* (2×1) Si(001) with H termination everywhere else, band of the antisymmetric stretch of H bonded to two Si (one mode per cell) at the reacting site after the step Cl* + H* → HCl(g) (with both atoms from the first of two neighbouring top atoms that aren't dimerised (SiH-Cl and SiH-H); each site atom also has an outer H), slab model with a cell area of 2.4 nm²: rev-vdW-DF2 (remark: the product may have lower forms) band position (harmonic approximation) 1510 cm-1
* α-cristobalite SiO2(101) with 4.9 single silanols per nm², band of the C-C stretch of CH bonded to two C and Hf (mixed with the rock of CH3 bonded to N; skeletal bend at Hf bonded to five C, two N and O; the lower in wavenumber of 2 such; one mode per cell) at the reacting site before the step O-Hf(C5H5)(NMe2)2* → O-HfH(C5H5)(NMe2)* + MeN=CH2 (earlier: HfCp(NMe2)3 binds at O-H and loses NMe2 as HNMe2), 1.6 nm² cell: PBEsol (remark: such values missed their lab check in r2SCAN+rVV10) band position (harmonic approximation) 1135 cm-1
* AlN(10-10) fully covered with Al–NH2 and N–H groups (one adsorbate per top-layer Al or N), band of the symmetric N-H stretch of NH2 bonded to Al (one mode per cell) at the reacting site after the step N-H* + Hf(NEtMe)4 → N-Hf(NEtMe)3* + HNEtMe, slab model with a cell area of 0.9 nm²: r2SCAN+rVV10 (remark: noisy force constants; the product may have lower forms) band position (harmonic approximation) 3496 cm-1, anharmonicity-corrected wavenumber (Morse model) 3338 cm-1, harmonic wavenumber with deuterium substituted for hydrogen 2531 cm-1
* hydroxylated α-Al2O3(1-102), with 4.1 terminal OH and 4.1 bridging OH per nm², band of the O-H stretch of OH bonded to Al (5 modes per cell), 1.2 nm² cell: r2SCAN+rVV10 (remark: such values missed their lab check in r2SCAN+rVV10) mean harmonic wavenumber weighted by IR intensity 3855 cm-1, anharmonicity-corrected wavenumber (Morse model) 3670 cm-1, harmonic wavenumber with deuterium substituted for hydrogen 2807 cm-1
* hydroxylated (111) surface of bixbyite In2O3 with a bridging OH density of 3.4 nm⁻², band of the symmetric Si-C stretch of CH3 bonded to Si (one mode per cell) at the reacting site after the step O-H* + SiMe3(NMe2) → O-SiMe3* + HNMe2, slab model with a cell area of 1.8 nm²: r2SCAN+rVV10 (remark: such values missed their lab check in r2SCAN+rVV10; noisy force constants; the product may have lower forms) band position (harmonic approximation) 612 cm-1, harmonic wavenumber with deuterium substituted for hydrogen 544 cm-1
* InGaZnO4 in No. 10, N interstitial defect, Ga and Zn ordered in rows, charge +3, C1 symmetry, local vibrational mode: the highest of 3 found about its light atoms, mainly a stretch of O-N: r²SCAN (remark: its lab check passed, but had no case like this; further local modes may be missing) harmonic wavenumber ν̃ 1321 cm-1, harmonic frequency ω with nitrogen-15 substituted for the defect's nitrogen-14 atom 1295 cm-1, ω_harm (¹⁶O→¹⁸O, one O at 1.25 Å from defect N) 1293 cm-1
* clean Si0.5Ge0.5(001)-2×1, band of the rock of GeH3 bonded to Si (mixed with the motion of the slab's own bonds; 2 modes per cell) at the reacting site after the step GeH4(g) → GeH3* + H* (at the two atoms of one dimer (bare Si and bare Si)), slab model with a cell area of 2.5 nm²: PBEsol (remark: the product may have lower forms) mean harmonic wavenumber weighted by IR intensity 447 cm-1
* monoclinic ZrO2, vacancy-H pair (V_Zr–H_i), charge -3, C1 symmetry, local vibrational mode: the highest of 2, mainly a stretch of O-H: HSE06 at r2SCAN's lattice (remark: the structure may be metastable in r2SCAN; rough, as the stretch pulls hard on its neighbours) harmonic wavenumber ν̃ 3486 cm-1
* β-Si3N4(0001) covered with NH2 (6.0 nm⁻²) and NH (6.0 nm⁻²), band of the Si-N stretch of NH2 bonded to Si (mixed with the motion of the slab's own bonds; one mode per cell) at the reacting site after the step N-H* + Hf(NMe2)4 → N-Hf(NMe2)3* + HNMe2, slab model with a cell area of 1.5 nm²: rev-vdW-DF2 (remark: such values missed their lab check in r2SCAN+rVV10; the product may have lower forms) band position (harmonic approximation) 836 cm-1
* rutile SnO2 in No. 136, vacancy-H pair (V_Sn–H_i), charge -3, C1 but nearly Cs symmetry, local vibrational mode: the 3rd highest of 3 found about its light atoms, mostly of atoms other than the defect's H, in a phonon gap: PBEsol at r2SCAN's lattice (remark: its lab check passed, but had no case like this; further local modes may be missing) harmonic wavenumber ν̃ 408 cm-1
* monoclinic HfO2, Ba-Si pair (Ba_Hf–Si_Hf), charge -2, C1 symmetry, local vibrational mode: the highest of 2, mainly a stretch of O-Si: RPBE at r2SCAN's lattice (remark: its lab check passed, but had no case like this) harmonic wavenumber ν̃ 877 cm-1
* GaN, substitutional P impurity at the Ga site, charge +2, C3v symmetry, local vibrational mode: the highest of 5, 2-fold degenerate: PBEsol at r2SCAN's lattice harmonic wavenumber ν̃ 785 cm-1
* (0001) facet of hexagonal wurtzite ZnO hydroxylated to 5.6 bridging OH sites per nm², band of the bend of OH bonded to three Zn (the higher in wavenumber of 2 such; 4 modes per cell) at the reacting site before the step O-H* + MoO2Cl2 → O-MoO2Cl* + HCl, slab model with a cell area of 1.1 nm²: r2SCAN+rVV10 (remark: such values missed their lab check in r2SCAN+rVV10; the slab has an unscreened polarization field) mean harmonic wavenumber weighted by IR intensity 590 cm-1, harmonic wavenumber with deuterium substituted for hydrogen 442 cm-1
* monoclinic Ga2O3, C-vacancy pair (C_O–V_O), charge -2, at a 4-fold site of O and a 3-fold site of O, C1 symmetry, local vibrational mode: the only one, mainly a stretch of Ga-C: HSE06 at r2SCAN's lattice (remark: its lab check passed, but had no case like this) harmonic wavenumber ν̃ 932 cm-1
* cubic diamond (C), C-H pair (C_i–H_i), charge -1, Cs symmetry, local vibrational mode: the 3rd highest of 7 found about its light atoms, a bend or wag of H across its bond to C: r²SCAN harmonic wavenumber ν̃ 1803 cm-1, vibrational frequency in the harmonic approximation with the defect's C labelled as ¹³C rather than ¹²C 1796 cm-1, harmonic frequency with one ¹²C atom 1.31 Å from the defect's C replaced by ¹³C 1795 cm-1
* 4H-SiC, Ti-H pair (Ti_Si–H_i), 4H polytype, charge -1, Cs symmetry, local vibrational mode: the 3rd highest of 3: r²SCAN harmonic wavenumber ν̃ 1254 cm-1
* gaseous AsOCl⁺, doublet, cation of: chlorooxoarsenic: ωB97X-D3(BJ) harm. freq. (mode 1/3, ascending) 177 cm-1, harm. freq. (mode 2/3, ascending) 497 cm-1, harm. freq. (mode 3/3, ascending) 767 cm-1
* gaseous TaO2Cl, name: chlorodioxotantalum: ωB97X-D3(BJ) harm. freq. (mode 1/6, ascending) 144 cm-1, harm. freq. (mode 2/6, ascending) 174 cm-1, harm. freq. (mode 3/6, ascending) 326 cm-1, harm. freq. (mode 4/6, ascending) 412 cm-1, harm. freq. (mode 5/6, ascending) 968 cm-1, harm. freq. (mode 6/6, ascending) 1032 cm-1
* gaseous MoClBr2⁺, triplet, cation of: dibromochloromolybdenum: ωB97X-D3(BJ) harm. freq. (mode 1/6, ascending) 16 cm-1, harm. freq. (mode 2/6, ascending) 37 cm-1, harm. freq. (mode 3/6, ascending) 88 cm-1, harm. freq. (mode 4/6, ascending) 317 cm-1, harm. freq. (mode 5/6, ascending) 372 cm-1, harm. freq. (mode 6/6, ascending) 499 cm-1
* GaAs, substitutional P impurity at the Ga site, charge +1, Td symmetry, local vibrational mode: the only one, 3-fold degenerate: RPBE at r2SCAN's lattice (remark: the cell may be too small; may lie within the host's longitudinal optical band) harmonic wavenumber for a supercell of 64 lattice sites with single-k-point sampling 303 cm-1